When a sheet of CaPS3 (R-3) (2 layers) is calculated with r2SCAN+D3(BJ), the conduction-band effective mass is 0.63 m_0.
When Ag6AsPO6 (R3, rhombohedral) is calculated with GGA-PBEsol, the conduction-band effective mass is 0.96 m_0.
When BaPbO2 (Pmc21, orthorhombic) is calculated with rSCAN (remark: doubtful), the conduction-band effective mass is 0.56 m_0.
When In2Ga2AlAs5 (I-4m2) is calculated with r2SCAN+SOC, the conduction-band effective mass is 0.05 m_0.
When a sheet of TaO2I (Cmcm) (2 layers) is calculated with TASK, the conduction-band effective mass is 0.33 m_0.
When Ga4Al2AsSb5 (C2) is calculated with r²SCAN (remark: doubtful), the conduction-band effective mass is 0.06 m_0.
When Al3InSe10 (P1, triclinic) is calculated with r2SCAN+D3(BJ), the conduction-band effective mass is 0.90 m_0.
When Ga5NP4 (Imm2, orthorhombic) is calculated with r²SCAN, the conduction-band effective mass is 0.13 m_0.